Simulation summary

[rVV10] As2Ge2Te5 (P-3m1, no. 164), under uniaxial strain of -0.75% in the [11-20] direction: frequency of the lowest Γ-point optical mode (negative values denote imaginary frequencies) = -76.97 cm^-1